Relaxed structures from a DFT study of Nb on Si's site at the C core of the 30° Shockley partial in SiC (F-43m)

They can include metastable forms and reference structures, such as a clean host or a free molecule. Learned potentials proposed many of the starting structures, and made any amorphous part.

The defect in the dipole's cell (C288NbSi287, net moment 1 μB), relaxed in r2SCAN:
576
Lattice="16.4965 -15.1155 0.7512 15.6266 15.1155 -0.6638 0 0 12.3218" pbc="T T T"
C 9.607 7.244 -0.28
Si 20.339 5.345 -0.168
C 20.32 7.223 -0.173
Si 11.405 7.86 -0.193
Si 22.09 7.855 -0.228
C 11.425 9.753 -0.171
C 16.852 2.196 -0.056
Si 13.268 2.824 -0.097
Si 18.616 2.83 -0.081
C 13.221 4.712 -0.146
C 18.57 4.713 -0.125
Si 15.003 5.337 -0.125
C 14.987 7.224 -0.134
Si 16.767 7.85 -0.13
C 16.772 9.736 -0.105
Si 13.221 10.373 -0.109
Si 18.549 10.361 -0.124
C 18.572 12.248 -0.072
Si 16.937 0.31 0.032
C 13.27 12.263 -0.039
Si 15.069 12.898 -0.02
C 9.974 -0.402 0.077
Si 11.657 0.295 0.051
C 13.503 -2.841 0.174
Si 9.977 -2.267 0.237
Si 20.633 -2.185 0.179
C 22.518 -5.323 0.314
C 24.322 -2.756 0.331
Si 8.251 -4.824 0.368
Si 24.314 -4.675 0.384
C 8.265 -3.006 0.358
C 6.461 -5.397 0.454
Si 4.71 -2.234 0.546
C 4.729 -0.332 0.641
Si 26.15 -2.172 0.651
Si 3.043 0.322 0.736
C 31.684 -0.322 0.842
Si 29.93 0.317 0.895
C 3.231 2.214 0.907
C 26.305 -0.285 0.954
Si 5.048 2.83 0.96
C 5.094 4.724 1.05
Si 26.524 2.892 1.136
C 7.325 -0.534 1.184
C 26.546 4.762 1.169
Si 6.894 5.346 1.172
Si 8.707 7.884 1.235
C 24.752 2.347 1.256
C 8.727 2.376 1.251
C 10.532 4.735 1.321
Si 22.994 5.385 1.286
C 22.983 7.252 1.296
Si 21.271 2.845 1.4
Si 10.561 2.851 1.358
C 15.901 4.709 1.424
C 21.234 4.727 1.364
Si 12.318 5.348 1.376
Si 17.676 5.338 1.415
C 12.308 7.236 1.362
C 17.657 7.222 1.406
Si 19.432 7.848 1.378
Si 14.095 7.856 1.403
C 14.108 9.745 1.43
C 19.43 9.729 1.399
Si 15.894 10.37 1.446
C 23.088 -0.308 1.49
C 14.177 2.191 1.468
C 19.515 2.205 1.464
Si 15.949 2.823 1.471
C 15.936 12.26 1.508
Si 17.723 12.895 1.495
C 12.531 -0.333 1.629
C 17.847 -0.318 1.584
Si 14.284 0.304 1.584
Si 19.601 0.321 1.551
Si 24.728 0.529 1.591
C 14.402 -12.904 1.692
Si 16.184 -12.273 1.67
C 16.231 -10.383 1.73
Si 18.016 -9.753 1.74
Si 16.221 -4.721 1.741
C 16.174 -2.836 1.692
Si 12.61 -2.219 1.714
Si 17.943 -2.203 1.685
Si 12.691 -9.741 1.78
C 12.692 -7.862 1.8
C 18.032 -7.863 1.764
Si 14.466 -7.234 1.768
Si 19.818 -7.234 1.797
C 14.448 -5.351 1.757
C 19.811 -5.343 1.78
Si 10.89 -4.745 1.822
Si 21.597 -4.706 1.827
C 10.854 -2.864 1.794
C 21.557 -2.818 1.763
Si 7.365 -2.314 1.843
Si 23.334 -2.155 1.784
Nb 9.022 0.39 1.773
C 23.411 -7.866 1.912
Si 9.136 -7.253 1.898
C 9.125 -5.386 1.912
C 25.22 -5.322 1.961
Si 5.577 -4.768 2.01
C 5.591 -2.896 2.04
Si 27.027 -4.722 2.109
Si 5.787 0.278 2.1
C 27.067 -2.831 2.186
Si 28.885 -2.215 2.261
C 2.192 -0.325 2.273
Si 0.443 0.315 2.325
C 29.031 -0.322 2.414
Si 27.298 0.323 2.503
C 5.973 2.169 2.494
C 27.379 2.223 2.645
Si 25.661 5.381 2.732
Si 7.774 2.82 2.76
Si 23.89 2.946 2.825
C 7.796 4.716 2.768
C 23.876 4.798 2.815
Si 9.605 5.338 2.836
C 9.607 7.241 2.804
C 22.163 2.225 2.94
C 13.215 4.703 2.934
Si 20.341 5.348 2.912
C 14.986 7.222 2.946
C 20.323 7.228 2.907
Si 11.404 7.861 2.888
Si 22.094 7.863 2.852
C 11.421 9.755 2.911
Si 22.224 0.333 3.041
C 11.461 2.169 2.955
C 16.855 2.197 3.023
Si 13.259 2.813 2.983
Si 18.618 2.831 2.998
C 18.572 4.715 2.954
Si 15 5.333 2.957
Si 16.768 7.85 2.951
C 16.778 9.74 2.975
Si 13.218 10.373 2.973
Si 18.56 10.366 2.957
C 13.261 12.264 3.045
C 18.603 12.259 3.006
C 15.196 -0.323 3.132
C 20.487 -0.308 3.119
Si 16.947 0.311 3.11
Si 15.059 12.897 3.062
C 17.059 -12.904 3.199
Si 18.853 -12.273 3.209
Si 15.273 -2.209 3.221
Si 11.635 0.278 3.173
Si 13.529 -12.268 3.252
C 13.568 -10.379 3.304
C 18.904 -10.382 3.281
Si 15.346 -9.751 3.28
Si 20.698 -9.757 3.334
C 15.355 -7.863 3.303
Si 17.135 -7.234 3.302
C 11.789 -5.368 3.349
C 17.121 -5.347 3.29
Si 13.554 -4.729 3.3
Si 18.901 -4.718 3.304
C 13.513 -2.846 3.255
C 18.855 -2.831 3.25
Si 20.629 -2.191 3.264
C 10.032 -7.871 3.412
C 20.72 -7.86 3.352
Si 11.804 -7.243 3.353
Si 22.513 -7.227 3.427
C 22.52 -5.321 3.396
C 24.331 -2.746 3.408
Si 9.974 -2.278 3.368
C 9.921 -0.447 3.433
C 6.456 -5.378 3.536
Si 8.219 -4.746 3.458
Si 24.317 -4.672 3.464
C 8.187 -2.826 3.461
Si 4.772 -2.245 3.623
Si 26.18 -2.184 3.729
C 4.956 -0.349 3.707
Si 3.149 0.304 3.803
C 31.657 -0.323 3.928
C 26.421 -0.317 4.046
Si 29.908 0.317 3.986
Si 24.775 0.527 3.956
C 3.257 2.199 3.984
Si 5.064 2.816 4.043
C 5.099 4.715 4.127
Si 26.538 2.899 4.221
C 24.781 2.341 4.342
C 26.551 4.767 4.251
Si 6.894 5.343 4.268
Si 8.705 7.881 4.318
C 8.748 2.104 4.381
C 10.512 4.69 4.403
C 21.233 4.728 4.444
Si 22.992 5.388 4.373
C 12.3 7.221 4.441
C 22.982 7.253 4.376
C 14.179 2.191 4.546
C 19.511 2.206 4.544
Si 10.546 2.789 4.462
Si 15.951 2.824 4.549
Si 21.267 2.846 4.483
C 15.902 4.709 4.504
Si 12.307 5.327 4.458
Si 17.676 5.338 4.495
C 17.657 7.221 4.487
Si 14.091 7.848 4.483
Si 19.431 7.847 4.46
C 14.106 9.739 4.509
C 19.429 9.727 4.483
Si 15.894 10.368 4.525
C 23.197 -0.271 4.595
Si 19.59 0.321 4.641
C 15.937 12.258 4.582
Si 17.724 12.895 4.566
C 12.569 -0.34 4.702
C 17.839 -0.318 4.669
Si 14.304 0.304 4.659
C 14.395 -12.904 4.773
Si 16.179 -12.271 4.751
C 16.228 -10.381 4.811
Si 18.014 -9.75 4.821
C 18.031 -7.86 4.845
Si 14.466 -7.234 4.85
C 14.448 -5.351 4.841
Si 16.22 -4.721 4.823
C 16.174 -2.836 4.776
C 21.573 -2.805 4.843
Si 12.623 -2.228 4.794
Si 17.941 -2.202 4.768
Si 12.694 -9.739 4.862
C 12.694 -7.861 4.883
Si 19.819 -7.231 4.879
C 19.814 -5.339 4.861
Si 10.9 -4.765 4.904
Si 21.603 -4.699 4.908
C 10.879 -2.902 4.878
Si 23.363 -2.138 4.871
Si 8.95 0.233 4.889
C 23.41 -7.869 4.997
Si 9.136 -7.257 4.961
C 9.129 -5.392 4.961
C 25.218 -5.324 5.043
Si 5.575 -4.771 5.102
Si 7.342 -2.301 5.111
Si 27.024 -4.724 5.195
C 5.58 -2.902 5.151
C 27.061 -2.833 5.28
Si 28.878 -2.21 5.35
C 2.204 -0.324 5.317
Si 0.451 0.314 5.38
Si 5.729 0.289 5.364
C 29.007 -0.316 5.517
Si 27.251 0.335 5.603
C 5.953 2.178 5.593
C 7.346 -0.494 5.707
C 27.378 2.228 5.731
C 7.804 4.67 5.835
Si 25.657 5.383 5.812
Si 7.791 2.752 5.851
Si 23.896 2.905 5.893
C 23.88 4.776 5.89
Si 9.601 5.322 5.915
C 9.605 7.23 5.883
Si 22.092 7.857 5.934
C 11.496 2.179 6.04
C 22.16 2.226 6.015
C 13.22 4.708 6.015
C 18.571 4.714 6.036
Si 15.001 5.336 6.037
Si 20.34 5.346 5.993
C 14.985 7.222 6.027
C 20.321 7.224 5.988
Si 16.766 7.849 6.031
Si 11.403 7.853 5.969
C 11.423 9.748 5.99
Si 18.549 10.361 6.038
Si 22.258 0.345 6.103
C 16.852 2.196 6.105
Si 13.27 2.821 6.066
Si 18.616 2.831 6.08
C 16.772 9.735 6.056
Si 13.219 10.37 6.052
C 18.57 12.246 6.089
C 13.269 12.261 6.122
Si 15.068 12.897 6.141
C 15.189 -0.322 6.223
C 20.504 -0.302 6.182
Si 11.677 0.292 6.223
Si 16.944 0.311 6.197
C 17.062 -12.905 6.273
Si 13.528 -12.269 6.336
Si 18.857 -12.275 6.284
C 13.512 -2.845 6.343
C 18.858 -2.829 6.328
Si 15.273 -2.208 6.306
Si 20.633 -2.184 6.339
C 9.988 -0.374 6.337
C 13.568 -10.38 6.386
C 18.904 -10.383 6.356
Si 15.346 -9.751 6.362
Si 20.698 -9.763 6.411
C 15.356 -7.864 6.384
C 20.719 -7.864 6.431
Si 11.802 -7.244 6.438
Si 17.136 -7.234 6.382
C 11.786 -5.37 6.439
C 17.123 -5.347 6.37
Si 13.552 -4.729 6.385
Si 18.903 -4.716 6.384
Si 9.998 -2.267 6.415
C 10.025 -7.86 6.493
Si 22.511 -7.231 6.509
C 22.517 -5.325 6.477
Si 8.256 -4.822 6.532
Si 24.314 -4.676 6.546
C 8.278 -3.001 6.53
C 24.321 -2.757 6.493
C 6.464 -5.394 6.616
Si 4.708 -2.235 6.709
Si 26.15 -2.173 6.812
C 4.737 -0.337 6.813
Si 3.049 0.318 6.9
C 31.683 -0.323 7.001
C 26.304 -0.286 7.115
Si 29.929 0.316 7.055
C 3.235 2.211 7.07
Si 5.055 2.822 7.128
C 5.095 4.716 7.211
Si 26.524 2.892 7.297
C 26.546 4.762 7.33
Si 6.901 5.321 7.34
C 7.369 -0.508 7.438
C 24.752 2.346 7.417
Si 22.994 5.386 7.447
Si 8.706 7.875 7.396
C 8.78 2.142 7.465
Si 10.562 2.806 7.539
C 10.521 4.7 7.483
C 21.235 4.728 7.525
Si 12.311 5.333 7.538
C 12.302 7.224 7.522
C 22.984 7.253 7.457
Si 19.432 7.849 7.539
C 14.179 2.193 7.632
C 19.515 2.206 7.625
Si 15.95 2.824 7.633
Si 21.271 2.846 7.561
C 15.901 4.709 7.585
Si 17.676 5.338 7.576
C 17.657 7.222 7.567
Si 14.091 7.85 7.564
C 14.105 9.741 7.591
C 19.43 9.729 7.56
Si 15.892 10.368 7.607
C 17.851 -0.318 7.748
C 23.088 -0.308 7.651
Si 19.603 0.321 7.713
C 15.933 12.258 7.668
Si 17.719 12.894 7.655
Si 16.184 -12.273 7.831
Si 17.946 -2.202 7.848
C 12.535 -0.33 7.796
Si 9.002 0.265 7.762
Si 14.287 0.306 7.752
Si 24.728 0.528 7.752
C 14.401 -12.905 7.853
C 16.23 -10.383 7.891
Si 18.015 -9.754 7.901
Si 12.692 -9.743 7.942
C 18.03 -7.863 7.925
Si 14.467 -7.236 7.93
C 14.451 -5.353 7.921
C 19.81 -5.343 7.941
Si 16.223 -4.721 7.904
C 16.178 -2.836 7.856
C 21.556 -2.817 7.923
Si 12.616 -2.216 7.881
Si 23.334 -2.155 7.944
C 12.694 -7.866 7.964
Si 19.816 -7.234 7.958
Si 10.893 -4.745 7.988
Si 21.595 -4.704 7.987
C 10.863 -2.863 7.962
Si 7.361 -2.31 8.01
C 23.412 -7.882 8.072
Si 9.137 -7.254 8.059
C 9.128 -5.387 8.073
C 25.219 -5.328 8.121
Si 5.576 -4.766 8.171
C 5.59 -2.894 8.2
Si 27.026 -4.726 8.27
C 27.066 -2.833 8.347
Si 5.794 0.273 8.274
Si 28.884 -2.217 8.422
C 2.186 -0.326 8.432
Si 0.44 0.314 8.484
C 29.031 -0.323 8.574
Si 27.298 0.323 8.664
C 5.983 2.156 8.657
C 27.379 2.223 8.806
Si 7.81 2.749 8.927
C 7.807 4.671 8.915
Si 25.662 5.382 8.893
Si 23.891 2.947 8.986
C 23.877 4.798 8.976
Si 9.602 5.323 8.994
C 9.606 7.232 8.964
Si 11.402 7.855 9.049
Si 22.095 7.864 9.013
C 11.479 2.182 9.123
C 22.163 2.225 9.101
Si 13.263 2.817 9.15
C 13.217 4.706 9.096
C 18.573 4.715 9.115
Si 15 5.335 9.118
Si 20.342 5.348 9.073
C 14.986 7.223 9.107
C 20.323 7.228 9.068
Si 16.768 7.85 9.112
C 16.777 9.739 9.136
C 11.42 9.752 9.071
Si 13.216 10.371 9.134
Si 18.558 10.365 9.117
Si 22.225 0.334 9.202
C 16.856 2.197 9.184
Si 18.618 2.831 9.16
C 13.26 12.263 9.206
C 18.598 12.257 9.166
Si 15.058 12.896 9.223
C 15.198 -0.322 9.295
C 20.488 -0.307 9.28
Si 11.586 0.299 9.305
Si 16.949 0.311 9.273
C 17.058 -12.905 9.359
Si 13.529 -12.269 9.413
Si 18.853 -12.273 9.368
C 18.902 -10.382 9.44
Si 15.346 -9.751 9.442
C 13.516 -2.844 9.418
C 18.856 -2.831 9.412
Si 15.275 -2.208 9.384
Si 20.629 -2.191 9.425
C 9.793 -0.343 9.393
C 13.568 -10.38 9.466
Si 20.697 -9.757 9.491
C 15.356 -7.864 9.465
C 20.718 -7.86 9.51
Si 11.805 -7.243 9.515
Si 17.135 -7.235 9.463
C 11.791 -5.368 9.51
C 17.122 -5.347 9.451
Si 13.555 -4.727 9.462
Si 18.902 -4.717 9.465
Si 9.948 -2.224 9.492
C 10.033 -7.871 9.573
Si 22.512 -7.228 9.582
C 22.519 -5.321 9.553
Si 8.222 -4.744 9.616
Si 24.317 -4.672 9.623
C 8.186 -2.831 9.615
C 24.331 -2.746 9.568
C 6.457 -5.377 9.696
Si 4.764 -2.243 9.783
Si 26.18 -2.184 9.89
C 4.932 -0.347 9.865
Si 3.139 0.305 9.961
C 31.654 -0.323 10.088
Si 29.906 0.316 10.146
Si 24.775 0.527 10.117
C 3.255 2.201 10.143
C 26.421 -0.317 10.207
Si 5.065 2.818 10.197
C 5.098 4.719 10.281
Si 26.538 2.9 10.382
C 26.551 4.767 10.412
Si 6.896 5.347 10.405
C 24.782 2.341 10.503
Si 22.992 5.388 10.534
C 22.982 7.254 10.537
Si 8.705 7.884 10.473
C 8.739 2.133 10.567
Si 10.544 2.798 10.624
Si 21.267 2.846 10.644
C 10.513 4.697 10.566
C 21.233 4.728 10.605
Si 12.308 5.33 10.619
C 12.301 7.223 10.602
C 17.656 7.221 10.647
Si 14.091 7.85 10.644
Si 19.431 7.846 10.62
C 19.427 9.725 10.643
C 14.181 2.194 10.709
C 19.511 2.206 10.706
Si 15.951 2.824 10.712
C 15.902 4.709 10.665
Si 17.676 5.338 10.655
C 14.106 9.74 10.67
Si 15.893 10.368 10.685
C 15.936 12.258 10.743
Si 17.723 12.895 10.727
C 12.538 -0.329 10.838
C 17.84 -0.318 10.831
C 23.198 -0.271 10.757
Si 14.287 0.307 10.81
Si 19.59 0.321 10.802
C 14.394 -12.904 10.934
Si 16.179 -12.271 10.911
C 16.174 -2.836 10.937
Si 12.611 -2.216 10.945
Si 17.941 -2.202 10.93
C 16.228 -10.381 10.972
Si 12.695 -9.738 11.023
Si 18.014 -9.75 10.981
C 12.694 -7.86 11.044
C 18.031 -7.86 11.005
Si 14.467 -7.234 11.011
Si 19.819 -7.231 11.038
C 14.449 -5.35 11.002
C 19.815 -5.338 11.021
Si 16.221 -4.721 10.985
C 10.862 -2.873 11.009
C 21.574 -2.805 11.003
Si 23.364 -2.137 11.032
Si 8.915 0.257 10.986
C 23.409 -7.865 11.144
Si 9.137 -7.255 11.121
C 9.128 -5.39 11.119
Si 10.893 -4.748 11.051
Si 21.603 -4.698 11.067
C 25.218 -5.322 11.201
Si 5.571 -4.773 11.262
C 5.573 -2.906 11.309
Si 7.334 -2.309 11.25
Si 27.024 -4.723 11.355
C 27.062 -2.832 11.441
Si 28.878 -2.209 11.511
C 2.197 -0.323 11.477
Si 0.447 0.315 11.541
Si 5.713 0.295 11.505
C 29.007 -0.316 11.678
C 7.325 -0.505 11.788
Si 27.251 0.336 11.764
C 5.949 2.19 11.75
C 27.378 2.228 11.892
Si 7.774 2.828 11.988
C 7.788 4.725 11.973
Si 25.656 5.384 11.973
Si 23.896 2.905 12.054
C 23.88 4.776 12.051
Si 9.598 5.343 12.07
C 11.491 2.188 12.199
C 22.16 2.226 12.176
C 20.504 -0.302 12.343
Si 22.258 0.344 12.264
C 17.06 -12.905 12.433
Si 18.855 -12.273 12.442
C 15.179 -0.322 12.375
Si 13.528 -12.269 12.497
C 13.569 -10.38 12.547
C 18.905 -10.382 12.515
Si 15.347 -9.751 12.523
C 15.357 -7.864 12.545
Si 17.136 -7.234 12.543
C 17.123 -5.347 12.531
Si 13.548 -4.725 12.541
Si 18.903 -4.716 12.545
C 18.858 -2.829 12.49
Si 15.266 -2.207 12.463
Si 20.699 -9.76 12.568
C 20.72 -7.862 12.59
Si 11.799 -7.238 12.595
C 11.78 -5.359 12.59
C 10.024 -7.858 12.653
Si 22.512 -7.228 12.663
